formula & symmetry & case & theory & remark & result \\
\hline
monoclinic SnPSe$_{3}$ & P2$_{1}$/c & - & DFT-LDA & - & hole mass (harmonic mean over directions) 0.396 m_e \\
trigonal InCu$_{2}$ScO$_{4}$ & P-3m1 & - & DFT (PBE) & - & volume 14 Å³/atom \\
LaNaOS & P4/nmm & - & DFT (PBEsol) & - & density 4.502 g/cm³; mean distance to the nearest neighbour 2.545 Å; lattice constant a 4.073 Å; lattice constant c 9.336 Å; mean distance from the Na site to its 8 nearest neighbours 2.804 Å \\
YSc3InN5 & Cm & +1% biaxial strain in the (010) plane & PET-OMAD-S+D3(BJ) (machine-learned potential) & - & volume 12 Å³/atom \\
trigonal WZrC & P3m1 & - & DFT (PBE) & - & volume 14 Å³/atom \\
rhombohedral Sb & R-3m & +4.5% shear strain between [0001] and [1-100] & DFT (PBEsol) & - & energy relative to the unstrained cell 7.505 meV/atom; shear stress 1.769 GPa \\
tetragonal ordered SrZr$_{0.5}$Ti$_{0.5}$O$_{3}$ & I4/m & - & PBE+U & doubtful: it includes the strain energy of another functional's geometry & energy relative to the Pmm2 structure -30.42 meV/atom \\
InBPAs & R3m & - & DFT (PBEsol) & - & volume 19 Å³/atom \\